Simulation summary

Compound & Symmetry & Case & Theory & Remark & Isotropic hyperfine coupling constant of ¹⁷⁷Hf [MHz] & Dipolar ¹⁷⁷Hf hyperfine coupling constant T (A∥ = a_iso + 2T) [MHz] \\
\hline
monoclinic HfO2 & - & carbon-tantalum pair (C_O–Ta_Hf), charge +2, spin 1/2, on the O site with 3 Hf at a mean 2.08 Å, about C1 symmetry, nucleus: Hf with 6 O at 2.06 to 2.24 Å and 1 C at 2.28 Å, 2.28 Å from the atom with the most spin & r²SCAN on HSE06 geometries & hardly checked against measurements for such a metal; the isotropic part lacks core polarization & -18.5 & 0.83 \\
tetragonal HfSiO4 & #141 & lanthanum-yttrium pair (La_Hf–Y_Hf), charge 0, spin 1, about C1 symmetry, nucleus: Hf with 8 O at 2.03 to 2.29 Å, 2.09 Å from the atom with the most spin & DD-PBE0 on HSE06 geometries & the defect's images may have set the spin's place; the isotropic part lacks core polarization & -9.17 & -0.31 \\
monoclinic ZrO2 & P21/c & C on O's site next to Hf on Zr's site, charge +3, spin 1/2, on the O site with 3 Zr at a mean 2.09 Å, about C1 symmetry, nucleus: Hf with 6 O at 2.03 to 2.30 Å and 1 C at 2.46 Å, part of the defect, 2.46 Å from the atom with the most spin & HSE06 & the isotropic part lacks core polarization & 62.8 & 6.61 \\
beta-Si3N4 & #176 & hafnium-magnesium pair (Hf_Si–Mg_Si), charge -1, spin 1/2, about Cs symmetry, nucleus: Hf with 5 N at 1.98 to 2.64 Å, part of the defect, 1.98 Å from the atom with the most spin & HSE06 & the isotropic part lacks core polarization & -26.8 & 7.58 \\